Computed values

1. cluster of 3 Cu atoms on a single layer of 1T-PtSe2, before reaction with the surface: DFT (PBEsol) (remark: the same calculation in r2SCAN+rVV10 missed its lab check; rests on an intact structure that is metastable against reacting with the surface) energy of the heaped or upright form less the flat-lying form -0.06 eV